Within r²SCAN, MgAg6Zn5 (Immm) is found to have a mean interband ε2 from 800 to 2500 nm of 9.0.

Within r²SCAN, the 193Ir Mössbauer effect in orthorhombic titanium iridium nitride (Ti4IrN2) (Cmcm, no. 63) is found to have an isomer shift against Ir metal (Ir) of 2.31 mm/s.

Within r²SCAN shifted to the HSE06 gap+SOC, rhombohedral strontium lead uranium sulfide (Sr2PbUS6) (R3, no. 146) is found to have a refractive index at 589 nm (across c) of 3.15 and a refractive index at 589 nm (along c) of 3.28.

KH2AsO4 (I-42d) was studied in r²SCAN, where its electrons per atom (filled shells, K 3p) equals 6.0, its band centre from the valence band top (filled shells, K 3p) equals -10.26 eV, its electrons per atom (filled shells, H 1s) equals 0.4, its band centre from the valence band top (filled shells, H 1s) equals -6.06 eV, its electrons per atom (filled shells, As 4s) equals 0.6 and its band centre from the valence band top (filled shells, As 4s) equals -8.13 eV.